formula; space group; system; theory; remark; result
amorphous In-Ga-Zn-O (In:Ga:Zn = 2:3:1); -; "Ga atom (bonded to 5 O; 2.31 Å from the defect) at interstitial H (charge +1; as a hydroxyl; nearest metals Ga at 2.3 Å, Ga at 2.6 Å, In at 2.6 Å, In at 3.0 Å and Ga at 3.0 Å)"; HSE06 on r2SCAN geometries; "such values missed their lab check; a learned potential made the glass"; ⁷¹Ga quadrupolar coupling constant C_Q 11.9 MHz
cubic O3Y2; Ia-3; Sc_{Y}, 6-fold O-coordinated Y site, mean distance 2.28 Å, total magnetic moment 1 μB for q = +1 and 0 μB for q = 0; DD-r2SCAN; "the host also self-traps holes; such values missed their lab check"; optical ionization energy (vertical) for hole detrapping from charge +1 2.45 eV
amorphous In-Ga-Zn-O (In:Ga:Zn = 3:1:2); -; O atom (neighbours Zn at 1.95 Å (which has 4 O), Ga at 1.96 Å (5 O), Zn at 1.97 Å (4 O), Zn at 2.07 Å (4 O)), defect-free, melt-quenched sample 7, broadened by 1 eV, energy scale aligned to the experimental peak of ZnO; LAK with a full core hole on r2SCAN geometries; "not checked against measurements; a learned potential made the glass"; "cross section at the 1st of 4 maxima in the O K-edge NEXAFS spectrum 1.23 Mb; cross section at the 2nd of 4 maxima in the O K-edge NEXAFS 0.76 Mb; σ_peak (O K-edge XAS, peak 3 of 4) 0.50 Mb; peak absorption cross section σ_peak at the oxygen K edge (4th peak out of 4) 0.41 Mb"
low-density amorphous InGaZnO4 (5.53 g/cm³); -; "13 O atoms (those within 4 Å of the defect) at an O vacancy holding one H (charge -1; as H on metal; the missing O was bonded to 3 In and 1 Zn; nearest metals Zn at 2.1 Å, In at 2.3 Å, In at 2.5 Å, In at 2.5 Å and In at 2.8 Å)"; DFT-r2SCAN; "not checked against measurements; a learned potential made the glass; it may ionize in a larger cell; metals trap two of the electrons, and in HSE06 such forms are almost never as stable as charge +1; without the cell's charged background, about 0.2 eV higher per unit of positive charge"; mean O 1s binding energy shift in the initial-state approximation, relative to the same atoms without the defect -0.19 eV
bare NiAl(110); -; ordered monolayer of the alkyne C14H26 (R-C≡CH → RCC* + ½ H2, R = dodecyl); BEEF-vdW on rev-vdW-DF2 geometries; this kind of calculation missed its lab check; grafting density that minimizes the energy per molecule (candidates 3.46 and 4.33) 4.33 molecules/nm²
N2H4* on Ir(111) at an EtCp precoverage of 1.2 nm⁻²; -; in-plane cell area 1.61 nm²; rev-vdW-DF2; "this method missed its lab check on clean surfaces; the clean surface's cell may differ in width"; coverage-induced change in adsorption energy from the clean surface (positive if weaker) 0.33 eV
amorphous In-Ga-O with In:Ga = 1:5; -; "Ga atom (bonded to 5 O; 3.11 Å from the defect) at interstitial H (charge -1; as H on metal; nearest metals Ga at 1.5 Å, In at 2.2 Å, Ga at 2.7 Å, Ga at 3.1 Å and Ga at 3.2 Å)"; DFT-r2SCAN; "not checked against measurements; a learned potential made the glass; usually not the lowest form at this charge; without the cell's charged background, about 0.2 eV higher per unit of positive charge; with the core hole its sign may differ"; "Ga 1s BE shift (initial state only) vs. mean Ga BE of the defect-free film 0.11 eV; change in the atom's initial-state Ga 1s binding energy on introducing the defect 0.00 eV"
Pmc21 MgZnO2 doped with 2.6×10^21 cm^-3 Nb on Zn sites (12.5% substitution); -; ordered alloy host, neutral dopants in a periodic supercell, lattice fixed at undoped r2SCAN values, Cs site, without spin-orbit coupling; LAK on r2SCAN geometries; "not checked against measurements; the host is distorted throughout the cell; another form is close in energy, and other methods may prefer it"; "doping-induced valence band edge shift (aligned at the host cores) -0.203 eV; retained spectral weight at the valence band maximum (VBM) 64 %; Nb character of the VBM 0.3 %; exchange splitting of the valence band maximum (minority minus majority spin) 0.005 eV"
wurtzite AlN; P6_3mc; N_{i}-Si_{Al} complex, charge -1, spin 1/2, about C1 symmetry, nucleus: Al with 5 N at 1.92 to 2.08 Å, 2.94 Å from the atom with the most spin; PBEsol on HSE06 geometries; this charge is never the stable one; "²⁷Al CQ -1.87 MHz; spin-up minus spin-down electron count in the atom's Voronoi cell 0.012 electrons"
SiH2Cl2(ads) → SiH2Cl(ads) + Cl(ads) on Si-terminated Mo3Si(110) at an Cl precoverage of 8.9 nm⁻²; -; in-plane cell area 1.35 nm²; r2SCAN+rVV10//rev-vdW-DF2; "the same calculation in rev-vdW-DF2 missed its lab check on clean surfaces' barriers; the layer rearranges into a higher form than its reference, and a lower one may exist; DFT didn't follow the whole path"; "reverse barrier referenced to the products adsorbed separately 1.16 eV; apparent activation barrier, referenced to the gas-phase reactant 2.84 eV"
H2O2/F⁻ oxidation of the Si-Si bond in the silicon cluster model SiH2(OH)-SiH3, in water; -; microsolvated by 3 additional waters, 1 M etchant with its components preassociated, oxidation via a stepwise route; PBE0-D3(BJ)/SMD//B3LYP-D4; this method missed its lab check; "Gibbs free energy of the reactant complex relative to the separated reactants at 25 °C 7.5 kJ/mol; ΔG of the first intermediate (adduct) vs. separated reactants at 25 °C 39.9 kJ/mol; G(TS2, 2 H transfers) − G(separated reactants) at 25 °C 43.3 kJ/mol; relative free energy at 25 °C of the adduct formed as the second intermediate, with the sum of the isolated reactants set to zero 37.2 kJ/mol; Gibbs energy of the third transition state relative to the separated reactants (Si-O forming, Si-Si breaking, O-O breaking and H transfer, 25 °C) 48.6 kJ/mol; ΔG of the product complex vs. separated reactants (25 °C) -500.9 kJ/mol"
Al4Sb3As; P-43m; Pb on Al's site, an ordered alloy; DFT-HSE06; this method missed its lab check; "most positive stable charge state 1 e; minimum stable charge state -1 e"
additional Y atom in porous low-k organosilicate (SiCOH) containing two CH3 groups for every three Si; -; EF = E_CBM − Eg/2; PBEsol on r2SCAN geometries; "not checked against measurements; the glass is a bond-switching model; a higher charge may be more stable"; equilibrium charge state 1 e
amorphous In-Ga-Zn-O (In:Ga:Zn = 5:1:6); -; "Zn atom (bonded to 4 O; 3.20 Å from the defect) at interstitial H (charge +1; as a hydroxyl; nearest metals Zn at 2.4 Å, Ga at 2.6 Å, Zn at 2.6 Å, Zn at 2.7 Å and In at 2.8 Å)"; LAK on r2SCAN geometries; "such values missed their lab check; a learned potential made the glass"; nuclear quadrupole coupling constant C_Q of ⁶⁷Zn 12.8 MHz
nitrogen vacancy near the Si3N4/Si(111) interface; -; 1.2 Å from interface 1 in a-Si3N4, coordinated by 3 Si; TASK; "one site in one model; one charge is only metastable; the defect moves or rebonds away from this site; the same calculation in HSE06 missed its lab check"; +1/0 trap level above the silicon valence band edge 1.41 eV
gaseous Fe(cod); -; name: (1,5-cyclooctadiene)iron; ωB97M-V//ωB97X-D3(BJ); spin-contaminated; "Fe 3d character of the vertically ionized orbital 92 %; root-mean-square (RMS) radius of the orbital from which the electron is removed in vertical ionization 1.0 Å"
CH on S's site in free-standing monolayer 1T-ZrS2; -; -; rev-vdW-DF2; "a carrier spreads over the cell; one charge is never the lowest in HSE06 (negative U); such values missed their lab check"; "trap level Et − Ev (+/0) 0.52 eV; trap depth Ec − Et (+/0) 0.62 eV; Fermi-level position of the +1/0 charge-state transition, with the vacuum level as zero -6.08 eV; trap level Et − Ev (0/-) 0.22 eV; trap depth Ec − Et (0/-) 0.92 eV; Fermi-level position of the 0/-1 charge-state transition, with the vacuum level as zero -6.38 eV"
rutile TiO2; P42/mnm; F on O's site next to F on O's site, charge 0, spin 1, about C2 symmetry, nucleus: Ti with 6 O at 1.87 to 2.03 Å, 2.87 Å from the atom with the most spin, mean of 2 alike; DFT-HSE06; "hardly checked against measurements for such a metal; much of the isotropic part may be the PAW potential's error; the orbital term is left out, and may be large"; "principal value of A(⁴⁷Ti) with the smallest magnitude -0.33 MHz; ⁴⁷Ti principal hyperfine coupling constant (intermediate in magnitude) 0.80 MHz; largest-magnitude principal value of the ⁴⁷Ti hyperfine tensor 1.61 MHz; core-polarization (CP) term of the ⁴⁷Ti contact hyperfine interaction 2.22 MHz"
amorphous In-Ga-Zn oxide (In:Ga:Zn = 4:1:1); -; "20 O atoms (those within 4 Å of the defect) at an O vacancy with one H 3.6 Å away (charge -1; as H on metal; the missing O was bonded to 2 In, 1 Ga and 1 Zn; the metals nearest to the vacant site are Zn at 1.8 Å, In at 1.8 Å, Zn at 2.5 Å, In at 2.7 Å and In at 3.5 Å)"; DFT-r2SCAN; "not checked against measurements; a learned potential made the glass; it may ionize in a larger cell; metals trap two of the electrons, and in HSE06 such forms are almost never as stable as charge +1; without the cell's charged background, about 0.2 eV higher per unit of positive charge"; mean O 1s binding energy shift in the initial-state approximation, relative to the same atoms without the defect -0.02 eV
reaction Ti(CH3)2Cp2(g) + 11 AlH3(N(CH3)3)(g) → Al3Ti(s) + AlCp(g) + 7 AlH2(CH3)(g) + 11 N(CH3)3(g) + 9/2 H2(g); -; -; optB88-vdW//rev-vdW-DF2; this method missed its lab check, putting depositions too far uphill; "electronic energy of reaction 6.04 eV; free energy of reaction, ΔGr, at 200 °C and a partial pressure of 1 bar for each gas -2.92 eV; free energy of reaction, ΔGr, at 300 °C and a partial pressure of 1 bar for each gas -4.72 eV; free energy of reaction, ΔGr, at 400 °C and a partial pressure of 1 bar for each gas -6.50 eV"
amorphous In-Ga oxide (In:Ga = 1:2); -; "O atom (bonded to 1 In and 2 Ga; 3.17 Å from the defect) at interstitial H (charge +1; as a hydroxyl; nearest metals Ga at 2.4 Å, Ga at 2.5 Å, In at 3.0 Å, Ga at 3.2 Å and Ga at 3.3 Å)"; DFT-r2SCAN; "not checked against measurements; a learned potential made the glass; includes a lasting rearrangement of the glass; without the cell's charged background, about 0.2 eV higher per unit of positive charge; with the core hole its sign may differ"; "O 1s BE shift (initial state only) vs. mean O BE of the defect-free film 0.10 eV; change in the atom's initial-state O 1s binding energy on introducing the defect 0.07 eV"
Ge(100)-(2×1), with one H on each dimer atom; -; recoil ejection of H from the surface, kick along the outward normal to the H atom, which has 1 H-Ge bond to the surface and is outermost, 1.28 nm² cell at 0 K; DFT-r2SCAN; this method missed its lab check on differences between elements' cohesive energies; neutral H removal energy at frozen geometry 3.16 eV
gaseous TaF4Cl; -; name: chlorotetrafluorotantalum; binary-encounter-Bethe (BEB) theory on G0W0 levels//ωB97X-D3(BJ); not checked against measurements; "Maxwellian-averaged ionization rate coefficient at an electron temperature of 2 eV 5e-17 m³/s; Maxwellian-averaged ionization rate coefficient at an electron temperature of 3 eV 7.3e-16 m³/s; Maxwellian-averaged ionization rate coefficient at an electron temperature of 5 eV 7.4e-15 m³/s; Maxwellian-averaged ionization rate coefficient at an electron temperature of 10 eV 5.4e-14 m³/s"
single F atom on free-standing nanoporous graphene (one hexagon of six C atoms removed, 6 pore-edge atoms substituted by O); -; at the landing position; RPBE-D3(0) on r2SCAN+rVV10 geometries; -; total magnetic moment 1 μ_B
Ni(CH3CH(CH3)NC(CH3)NC(CH3)CH3)(iPr-amd) adsorbed on Al-terminated Ni2Al3(10-11); -; iPr-amd: N,N'-diisopropylacetamidinate; optB88-vdW//rev-vdW-DF2; "the same calculation in rev-vdW-DF2 missed its lab check; some starts fell apart, so it may be short-lived"; formation energy relative to Ni(s), CH4(g), NH3(g) and H2(g) 9.60 eV
hexagonal La2O3; P-3m1; H_{i}-Y_{La} complex, charge -1, Cs symmetry, local vibrational mode: the highest of 4; DFT-r2SCAN; -; "fraction of the mode's kinetic energy localized on the defect's H atom 0.95; tilt of the defect H atom's oscillation direction away from the c-axis 90 deg"
amorphous Ga-Zn-O with Ga:Zn = 5:1; -; O atom (bonded to 3 Ga at 1.82 to 1.88 Å), sample 7, generated by quenching, no defect introduced; DFT-r2SCAN; "such values missed their lab check; a learned potential made the glass"; "C_Q(¹⁷O) 5.40 MHz; electric-field-gradient (EFG) asymmetry η 0.40"
amorphous Ga-Zn-O with Ga:Zn = 1:5; -; "O atom (bonded to 1 Ga and 2 Zn; 2.75 Å from the defect) at interstitial H (charge -1; as a hydroxyl; nearest metals Zn at 2.4 Å, Ga at 2.4 Å, Zn at 2.5 Å, Zn at 2.7 Å and Zn at 2.7 Å)"; LAK on r2SCAN geometries; "such values missed their lab check; a learned potential made the glass; metals trap two of the electrons, and in HSE06 such forms are almost never as stable as charge +1; includes a lasting rearrangement of the glass; the sign means little, as η is near 1"; C_Q(¹⁷O) -4.93 MHz
amorphous In-Ga-Zn-O (In:Ga:Zn = 5:1:3); -; "O atom (neighbours Zn at 1.92 Å (which has 4 O), In at 2.06 Å (5 O), In at 2.18 Å (5 O), In at 2.59 Å (4 O); 3.6 Å from the defect) at an O vacancy (charge 0; the missing O was bonded to 2 In, 1 Ga and 1 Zn; nearest metals In at 1.7 Å, In at 1.9 Å, Zn at 2.6 Å, Ga at 3.2 Å and Ga at 3.3 Å)"; LAK with a full core hole on r2SCAN geometries; "such values missed their lab check; a learned potential made the glass"; "change in oxygen K-edge X-ray absorption onset energy from that of the same atom without the defect -0.72 eV; shift in the center of gravity of the O K-edge absorption relative to the same atom without the defect 0.17 eV"
decomposition of surface Al(acac)(CH3) to Al(acac)* and adsorbed CH3 on Ru(10-11); -; acac: acetylacetonate; harmonic transition-state theory on rev-vdW-DF2; this method missed its lab check on barriers; "decadic logarithm of the forward rate coefficient in s⁻¹ at 200 °C 4.3; decadic logarithm of the forward rate coefficient in s⁻¹ at 300 °C 5.8; decadic logarithm of the forward rate coefficient in s⁻¹ at 400 °C 6.9; lg(k_rev/s⁻¹) at 300 °C, site-normalised, unit coverages 5.8"
WF6 + GeH2 → W(GeH2F)F5 (insertion, gas phase); -; -; transition-state theory with Eckart tunneling on ωB97M-V//ωB97X-D3(BJ) (ωB97X-V for some structures); "this method missed its lab check on rates; may be far slower at low pressure"; "log₁₀[k∞(100 °C)/(cm³ molec⁻¹ s⁻¹)] -15.7; log₁₀[k∞(200 °C)/(cm³ molec⁻¹ s⁻¹)] -15.1; log₁₀[k∞(300 °C)/(cm³ molec⁻¹ s⁻¹)] -14.6; log₁₀[k∞(400 °C)/(cm³ molec⁻¹ s⁻¹)] -14.3"
clean GaN(10-10); -; band of the symmetric N-C stretch of CH3 bonded to N (4 modes per cell) at the reacting site after the step Hf(NMe2)4 → Hf(NMe2)3* + NMe2*, in-plane cell area of 1.0 nm²; DFT-PBEsol; the product may have lower forms; intensity-weighted mean harmonic frequency 929 1/cm